Computed values

rock-salt YN [Fm-3m] was studied in HSEsol, where its net spin moment equals 0.00 μB per atom.
MnBO3 [C2/c] was studied in DFT-r2SCAN, where its net spin moment equals 0.00 μB per atom.
ordered In₀.₂₅Al₀.₇₅P [P-43m, #215] was studied in DFT-HSE06, where its net spin moment equals 0.00 μB per atom.
Within DFT-HSE06, Ag2S [Cmcm] is found to have a net spin moment of 0.00 μB per atom.
Within DFT-r2SCAN, RbEr₂CuS₄ [Cmcm, #63] (remark: 4f moments left out) is found to have a net spin moment of 0.00 μB per atom.
Y6TeO12 [R-3] was studied in DFT-HSE06, where its net spin moment equals 0.00 μB per atom.
Within r²SCAN+rVV10, ordered CdSe₀.₈S₀.₂ [Imm2, #44] is found to have a net spin moment of 0.00 μB per atom.
Within DFT-r2SCAN, Heusler MgPd₂In is found to have a net spin moment of 0.00 μB per atom.
Within DFT-r2SCAN, Li₂AgAl₂ [R-3m, #166] is found to have a net spin moment of 0.00 μB per atom.
Within DFT-r2SCAN, Pr₂MgNi₂ [P4/mbm, #127] (remark: 4f moments left out) is found to have a net spin moment of 0.00 μB per atom.
NaAuP [Cmce] was studied in r²SCAN+rVV10, where its net spin moment equals 0.00 μB per atom.
Within DFT-HSE06, Cu₂Al₂Te₃S [C2, #5] is found to have a net spin moment of 0.00 μB per atom.
Y₂Ni₅Zn₁₂ [R-3m, #166] was studied in DFT-r2SCAN, where its net spin moment equals 0.00 μB per atom.
Pr₄SiTe₃ [I4/mmm, #139] was studied in r²SCAN+rVV10 (remark: 4f moments left out), where its net spin moment equals 0.00 μB per atom.
Within HSE06+D3, chalcopyrite CdSnP₂ is found to have a net spin moment of 0.00 μB per atom.
ZrSe₅ [Cmcm, #63] was studied in vdW-DF3-opt2, where its net spin moment equals 0.00 μB per atom.
Ta₃Pd₂ [I4/mmm, #139] was studied in r²SCAN+rVV10, where its net spin moment equals 0.00 μB per atom.
CsAg5S3 [Pmma] was studied in DFT-r2SCAN, where its net spin moment equals 0.00 μB per atom.
Within HSE06+D3, Na2PbP2O7 [P-1] is found to have a net spin moment of 0.00 μB per atom.
Ba₂La₂Se₅ [Cmce, #64] was studied in r²SCAN+rVV10, where its net spin moment equals 0.00 μB per atom.
Within DFT-r2SCAN, BaCu2Al3 [P6/mmm] is found to have a net spin moment of 0.00 μB per atom.
Within DFT-HSE06, CdSb₂S₄ [C2/m, #12] is found to have a net spin moment of 0.00 μB per atom.
Within HSE06+D3, ZrP2O6F2 [P-3m1] is found to have a net spin moment of 0.00 μB per atom.
Sc2Co [I4/mcm] was studied in DFT-r2SCAN, where its net spin moment equals 0.00 μB per atom.
Within DFT-r2SCAN, Sb₃O₄F [P2/c, #13] is found to have a net spin moment of 0.00 μB per atom.
Within r²SCAN+rVV10, Ba3GeO [Pnma] is found to have a net spin moment of 0.00 μB per atom.
MgRu₄Si₃ [Im-3m, #229] was studied in DFT-r2SCAN, where its net spin moment equals 0.00 μB per atom.
V₂Cu [I4/mmm, #139] was studied in DFT (LDA), where its net spin moment equals 0.00 μB per atom.
Hf2ZrC2 [R-3m] was studied in DFT-r2SCAN, where its net spin moment equals 0.00 μB per atom.
Within DFT-r2SCAN, MnCo₃Ge₂ [P-3m1, #164] is found to have a net spin moment of 1.03 μB per atom.
Sr₃GaGe₃ [C2/m, #12] was studied in DFT-r2SCAN, where its net spin moment equals 0.00 μB per atom.
La4ZnTe3 [Cmmm] was studied in rev-vdW-DF2, where its net spin moment equals 0.00 μB per atom.